crystal  symmetry  method  energy of formation [eV/atom]
K$_4$S$_3$Cl$_2$  Pmc2$_1$  r2SCAN+rVV10  -1.54